Calculated properties

HSE06 run on RbLa2CuSe3S (#63) finished: calculated bandgap energy = 1.85 eV
r2SCAN run on Sc2Mg2Pt3 (#166) finished: calculated bandgap energy = 0.00 eV